Computed values

* aminated (001) surface of monoclinic HfO2 with 3.8 bridging NH2 and 3.8 bridging OH groups per nm², Hf atom (in Cl3Hf; bonded to 3 Cl, and to N and 2 O of the surface) of the adsorbed product of the step N-H* + HfCl4 → N-HfCl3* + HCl, coverage = 0.95/nm2: PBEsol ΔSCF on r²SCAN+rVV10 geometries (remark: its lab check passed, but had no case like this; the surface is metastable, as it has a lower form; the product may have lower forms; less sure for a transition metal in a compound) Hf 4f7/2 relative binding energy (substrate line set to zero) 0.15 eV